{"compound": "bare CoSi2(111), ending in a Si-Co-Si trilayer", "system": "C atom (bonded to 3 H and N; one of 4 alike) of intact adsorbed Zr(NEtMe)4, coverage 0.91 per nm²", "method": "r2SCAN on r2SCAN+rVV10 geometries", "net Bader charge of the carbon atom in the ground state [e]": 0.27, "Bader charge of C with the core hole (hole charge included) [e]": -0.82, "Bader electron gain ΔN of the adsorbate in response to core ionization (overestimates the transferred charge)": 0.52, "peak-to-peak variation of the initial-state carbon 1s shift among like atoms [eV]": 0.13}
{"compound": "iPrOH adsorbed on α-cristobalite SiO2(101) with 2.4 OSiMe3 and 2.4 OH per nm²", "system": "coverage 0.61 per nm², intact", "method": "HSE06-D3//r2SCAN+rVV10", "remark": "not checked against measurements; one of several forms of this termination", "energy of adsorption, negative when adsorption is favorable [eV]": -0.80}
{"compound": "beta-Si₃N₄", "system": "V(N)-V(Si), charge +1, spin 1, on the N site with 3 Si at a mean 1.73 Å, about C1 symmetry, nucleus: N with 3 Si at 1.73 to 1.75 Å, 2.61 Å from the atom with the most spin", "method": "HSE06 hybrid DFT", "p-orbital spin population in the atom's PAW sphere [electrons]": 0.064}
{"compound": "Si(110) with all other surface sites terminated by H", "system": "reaction SiCl3* + H* → SiCl2* + HCl(g) (elimination from an adsorbed fragment; the group's Cl leaves with the other site's H, and its Si atom bonds to that site) at two bonded surface atoms (Si-SiCl3 and Si-H), 1.25 nm² cell", "method": "transition-state theory on HSE06-D3(BJ)//r2SCAN+rVV10", "remark": "not checked against measurements", "log₁₀ k at 400 °C (barrier crossing, k in s⁻¹)": -8.7, "log₁₀ k at 600 °C (barrier crossing, k in s⁻¹)": -3.5, "log₁₀ k at 800 °C (barrier crossing, k in s⁻¹)": -0.3, "log₁₀ k at 1000 °C (barrier crossing, k in s⁻¹)": 1.9}
{"compound": "NiSi", "space_group": "Pnma", "system": "Zn migration by the vacancy mechanism, on Si's site, paired with a vacancy of Si, axes b < a < c", "method": "r2SCAN meta-GGA", "remark": "not checked against measurements; activation energies built on it missed their lab check", "E_m along [010] [eV]": 1.33, "E_m (3D), upper bound [eV]": 1.53, "energy of the highest solute–vacancy exchange transition state above the lowest-energy solute–vacancy pair [eV]": 0.51}
{"compound": "gaseous Zr(OMe)4(OH2)", "method": "PBE0-D3(BJ)", "shortest Zr-O distance, centre to ligand [Å]": 1.931, "r_max(Zr–O), central atom to ligand [Å]": 2.442, "intrinsic atomic orbital charge on the central Zr [e]": 1.63, "q_Bader(Zr), central atom [e]": 2.65}
{"compound": "InGaZnO₄ in a low-density amorphous state at 5.53 g/cm³", "system": "Zn atom (bonded to 3 O and 1 H; to 4 O without the defect; 1.76 Å from the defect) at an O vacancy holding two H (charge 0; as two H on metals; the missing O was bonded to 1 In and 2 Ga; nearest metals Ga at 1.6 Å, In at 2.2 Å, Ga at 2.5 Å, Zn at 2.9 Å and Ga at 3.6 Å)", "method": "LAK on r2SCAN geometries", "remark": "such values missed their lab check; a learned potential made the glass; the sign means little, as η is near 1", "⁶⁷Zn quadrupole coupling constant (C_Q) [MHz]": 12.9}
{"compound": "wurtzite AlN", "space_group": "P6₃mc, hexagonal", "system": "V(N)-Hᵢ, charge -1, spin 1/2, about C1 symmetry, nucleus: N with 4 Al at 1.87 to 1.92 Å, 4.8 Å from the atom with the most spin", "method": "PBEsol on HSE06 geometries", "¹⁴N isotropic hyperfine coupling constant [MHz]": 22.3, "axial part b of the ¹⁴N hyperfine interaction (A∥ = a_iso + 2b) [MHz]": 1.82, "C_Q(¹⁴N) [MHz]": -0.15, "net unpaired spin inside the atomic Voronoi polyhedron [electrons]": 0.048}
{"compound": "an isolated pair of neutral H and Rh atoms", "system": "lowest electronic state found, relative to the separate atoms", "method": "scalar-relativistic MP2", "remark": "not checked against measurements", "interatomic potential at 0.6 Å [eV]": 56.51, "interatomic potential at 0.7 Å [eV]": 30.54, "interatomic potential at 0.8 Å [eV]": 16.20, "interatomic potential at 0.9 Å [eV]": 7.932, "interatomic potential at 1 Å [eV]": 3.031, "interatomic potential at 1.1 Å [eV]": 0.128}
{"compound": "Ir", "space_group": "Fm-3m", "system": "F trapped at a vacancy", "method": "r2SCAN meta-GGA", "remark": "not checked against measurements", "log10 of the vacancy concentration per host atom required to trap 50% of the F at 100 °C": -55.5, "log10 of the vacancy concentration per host atom required to trap 50% of the F at 400 °C": -31.5, "log10 of the vacancy concentration per host atom required to trap 50% of the F at 800 °C": -20.4}
{"compound": "clean Co(0001) surface", "system": "reaction SiMe2(NMe2)2 → SiMe2(NMe2)* + NMe2* (SiMe2(NMe2)2 = bis(dimethylamino)dimethylsilane), 0.84 nm² cell", "method": "r2SCAN+rVV10", "remark": "crowded by its periodic images", "Bader net atomic charge of the reacting Si at the saddle point [e]": 2.51, "Bader net atomic charge of the reacting N at the saddle point [e]": -1.28}
{"compound": "otherwise H-covered Si(110)", "system": "reaction PH3(g) → PH2* + H* (dissociative adsorption; PH2 goes to the Si atom and H to the Ge atom) at two bonded surface atoms (bare Si and bare Ge), 1.25 nm² cell", "method": "transition-state theory on HSE06-D3(BJ)//r2SCAN+rVV10 with a CCSD(T) cluster correction", "remark": "r2SCAN+rVV10 missed its lab check on barriers", "log10 r (r in s⁻¹ per free site), from the gas phase at 1 Torr and 400 °C": 2.9, "log10 r (r in s⁻¹ per free site), from the gas phase at 1 Torr and 600 °C": 2.8, "log10 r (r in s⁻¹ per free site), from the gas phase at 1 Torr and 800 °C": 2.7, "log10 r (r in s⁻¹ per free site), from the gas phase at 1 Torr and 1000 °C": 2.7, "common logarithm of the rate constant in s⁻¹ for the adsorbed reactant to cross the barrier at 400 °C": 6.4, "common logarithm of the rate constant in s⁻¹ for the adsorbed reactant to cross the barrier at 600 °C": 7.8}
{"compound": "monoclinic HfO2", "space_group": "P21/c", "system": "Mo on Hf's site, net spin 2 μB at charge 0 and 3 μB at charge -1", "method": "DD-r2SCAN", "remark": "the host also self-traps holes; such values missed their lab check", "0 K emission peak width (FWHM) for capture of a VBM hole by the -1 charge state [eV]": 0.52}
{"compound": "vacant Ta site at the Si-terminated (211) facet of Ta₂Si (structure type CuAl₂)", "system": "ideal cut", "method": "r2SCAN meta-GGA", "remark": "not checked against measurements; may include the magnetism of the slab's underside; uses lower magnetic states in which it wasn't relaxed; another, rearranged cut of this plane is lower; this ideal face wouldn't be stable in equilibrium", "attempt frequency ν_0 (Vineyard) along [-111] [THz]": 28, "magnitude of the imaginary frequency at the saddle point, along [-111] [THz]": 2.2}
{"compound": "fragmentation of gas-phase CF₂=CH into neutral C₂HF and the atomic fluorine anion upon electron capture", "system": "parent molecule: 2,2-difluorovinyl radical", "method": "CCSD(T)//ωB97X-D3(BJ)", "remark": "not checked against measurements", "thermochemical onset at 0 K [eV]": -0.71}
{"compound": "periclase (MgO)", "system": "S(O), in its lowest form at each charge", "method": "DD-r2SCAN", "remark": "not checked against measurements", "(0/+) level relative to the valence band maximum [eV]": 1.53, "dε(+1/0)/dP, referenced to the VBM [meV/GPa]": 5, "∂(E_CBM − ε(+1/0))/∂P [meV/GPa]": 59}
{"compound": "gas-phase reaction Mg(OiPr)2 + NH3 → Mg(NH2)(OiPr) + iPrOH", "method": "PBE0-D3(BJ)", "modulus of the imaginary harmonic frequency of the transition structure [cm⁻¹]": 378, "length of the N-H bond being cleaved at the first-order saddle point [Å]": 1.498, "length of the Mg-O bond being cleaved at the first-order saddle point [Å]": 1.975, "interatomic distance between oxygen and hydrogen in the transition state, for the bond that forms [Å]": 1.090, "interatomic distance between magnesium and nitrogen in the transition state, for the bond that forms [Å]": 2.012}
{"compound": "the aqueous cleavage of the Si-N bond of Si(NH2)2F-NHSiH3 (a cluster model of silicon nitride) by HF2⁻", "system": "6 further explicit waters, etchant at 1 mol/L, associative path", "method": "ωB97M-V/C-PCM//B3LYP-D4", "remark": "this method missed its lab check; probably overstates the barrier, as another protonated group would leave first; ωB97M-V's Si-N barriers are far below those from measured etch rates", "effective activation Gibbs energy at 25 °C (maximum rise above the lowest preceding minimum, reactants included) [kJ mol⁻¹]": 56.4, "log10 k (Eyring, per bond, k in s⁻¹, 25 °C, 1 M etchant)": 2.9}
{"compound": "single Ag atom adsorbed on Ta(110)", "method": "transition-state theory on r2SCAN+rVV10", "remark": "this method missed its lab check on barriers", "single-path hopping rate in the most favourable direction at 25 °C [s⁻¹]": 1.7e+07, "single-path hopping rate in the most favourable direction at 100 °C [s⁻¹]": 1.5e+08, "single-path hopping rate in the most favourable direction at 250 °C [s⁻¹]": 1.9e+09, "single-path hopping rate in the most favourable direction at 400 °C [s⁻¹]": 7.6e+09}
{"compound": "otherwise H-covered 4H-SiC(000-1) with bilayer steps", "system": "reaction SiH2(g) → SiH2* (addition to dangling bonds; the Si atom bridges the two sites) at two neighbouring atoms of a step's edge (bare Si and bare Si), 2.62 nm² cell", "method": "RPBE//r2SCAN+rVV10", "remark": "not checked against measurements; a structure isn't fully relaxed; its electronic state is in doubt", "E(product) − E(separated reactants) [eV]": -3.64}
{"compound": "amorphous In-Ga-Zn oxide (In:Ga:Zn = 2:1:3)", "system": "O atom (bonded to 1 In and 3 Ga at 1.86 to 2.33 Å), defect-free, quenched sample 1", "method": "r2SCAN with semicore states", "remark": "such values missed their lab check; a learned potential made the glass; the sign means little, as η is near 1", "¹⁷O C_Q [MHz]": 2.64}
{"compound": "clean Al(111) surface", "system": "surface Al atom (bonded to 7 Al, and to Cl of the adsorbate; 0.3 Å above the adsorbate-free surface's top heavy atom) beside the adsorbed product of the step MoO2Cl2 → MoOCl2* + O*, coverage 0.91 per nm²", "method": "PBEsol ΔSCF on r2SCAN+rVV10 geometries", "remark": "its lab check passed, but had no case like this; the product may have lower forms", "Al 2p3/2 core-level binding energy (CLBE, Fermi-level reference, aligned to one measured peak) [eV]": 73.11, "Al 2p3/2 binding energy shift relative to the substrate peak [eV]": 0.47}
{"compound": "isolated neutral Cr–Os atom pair", "system": "lowest electronic state found, relative to the separate atoms", "method": "scalar-relativistic CCSD(T)", "remark": "not checked against measurements", "interatomic potential at 0.4 Å [eV]": 4559.6, "interatomic potential at 0.45 Å [eV]": 3181.7, "interatomic potential at 0.5 Å [eV]": 2282.7, "interatomic potential at 0.6 Å [eV]": 1242.0, "interatomic potential at 0.7 Å [eV]": 685.6, "interatomic potential at 0.8 Å [eV]": 383.1}
{"compound": "porous methylated silica glass (SiCOH) containing two CH3 groups per three Si (modeled by Si₂₇C₁₈O₄₅H₅₄)", "system": "one CO2 molecule, at one cell's lowest site, centred 2.5 Å from the nearest atom of the undisturbed glass, closest contact C to H 2.78 Å, at rest", "method": "r2SCAN+rVV10", "remark": "the glass is a bond-switching model", "highest harmonic frequency from the guest-only partial Hessian [cm⁻¹]": 2410, "2nd highest harmonic eigenfrequency of the guest with the glass immobilised [cm⁻¹]": 1350, "ω_harm of the guest (3rd highest mode, fixed host) [cm⁻¹]": 640, "4th highest harmonic vibrational wavenumber of the guest in the rigid glass [cm⁻¹]": 630, "5th highest harmonic vibrational wavenumber of the guest in the rigid glass [cm⁻¹]": 110, "6th highest harmonic vibrational wavenumber of the guest in the rigid glass [cm⁻¹]": 90}
{"compound": "reaction Ru(C6H6)(chd)* + O* → Ru(cyclo[CCHCHCHCHCH])(chd)* + OH* on Ru(0001)", "system": "chd: 1,3-cyclohexadiene", "method": "r2SCAN+rVV10//rev-vdW-DF2", "remark": "this method puts whole depositions too far uphill", "reaction energy for separately adsorbed reactants and products [eV]": -1.77}
{"compound": "the (212) twin boundary in C11b WSi2", "method": "r2SCAN meta-GGA", "remark": "not checked against measurements", "work of separation into two free surfaces [J m-2]": 3.08}
{"compound": "an isolated pair of neutral Mg and Pt atoms", "system": "lowest electronic state found, relative to the separate atoms", "method": "scalar-relativistic PBE0", "remark": "not checked against measurements; lacks spin-orbit coupling, which matters here", "interatomic potential at 0.9 Å [eV]": 172.8, "interatomic potential at 1 Å [eV]": 109.5, "interatomic potential at 1.1 Å [eV]": 69.70, "interatomic potential at 1.2 Å [eV]": 44.11, "interatomic potential at 1.3 Å [eV]": 27.83, "interatomic potential at 1.4 Å [eV]": 17.27}
{"compound": "the gas-phase dissociation HfCp2H → HfCpH + Cp", "method": "B2GP-PLYP-D3(BJ)//ωB97X-D3(BJ)", "remark": "not checked against measurements; a ground state's spin is unsure; a structure keeps a stray imaginary mode", "bond strength (BDE, 0 K) [eV]": 5.08}
{"compound": "an isolated pair of neutral Al and Fe atoms", "system": "lowest electronic state found, spin-unrestricted", "method": "scalar-relativistic r2SCAN", "mean-square total spin ⟨S²⟩ at a distance of 1 Å": 0.76, "mean-square total spin ⟨S²⟩ at a distance of 1.1 Å": 0.77, "mean-square total spin ⟨S²⟩ at a distance of 1.2 Å": 3.79, "mean-square total spin ⟨S²⟩ at a distance of 1.3 Å": 3.79, "mean-square total spin ⟨S²⟩ at a distance of 1.4 Å": 3.80, "mean-square total spin ⟨S²⟩ at a distance of 1.5 Å": 3.82}
{"compound": "Mo(110) with a terrace Cl density of 5.4 per nm²", "system": "etch step *MoO2 + *Cl → MoO2Cl(g) (the Mo is an adatom, and takes Cl from the terrace), 1.12 nm² cell", "method": "RPBE//r2SCAN+rVV10", "remark": "not checked against measurements; the open-shell product is less sure; the product is barely a minimum", "desorption energy of the product molecule [eV]": 2.57}
{"compound": "bare TiN(100)", "system": "reaction [CH3O]* + Hf(NMe2)4 → NMe2* + [CH3O]Hf(NMe2)3 (Hf(NMe2)4 = tetrakis(dimethylamido)hafnium) at a full inhibitor layer of trimethoxy(propyl)silane (bound by Si(nPr)(OMe)3 → SiC5H13O2* + CH3O*; 1.7 per nm²), 1.78 nm² cell, gas at 10 Pa", "method": "transition-state theory on optB88-vdW//r2SCAN+rVV10", "remark": "not checked against measurements; an unconfirmed saddle; its electronic state is in doubt; other bonds change too; the separated products may be too high; with estimated vibrations", "log10 of the site-normalized net reaction rate in s⁻¹ at 150 °C, with competing channels neglected": -10.4, "log10 of the site-normalized net reaction rate in s⁻¹ at 250 °C, with competing channels neglected": -9.8, "log10 of the site-normalized net reaction rate in s⁻¹ at 350 °C, with competing channels neglected": -9.4}
{"compound": "gaseous Mo(allyl)3⁺", "system": "singlet, cation of: tris(allyl)molybdenum", "method": "ωB97X-D3(BJ)", "remark": "a ground state's spin is unsure", "shortest distance from the central molybdenum atom to a ligand carbon atom [Å]": 2.124, "longest centre–ligand distance r_max(Mo–C) [Å]": 2.362, "smallest allyl-Mo-allyl angle [degrees]": 106, "largest allyl-Mo-allyl angle [degrees]": 135}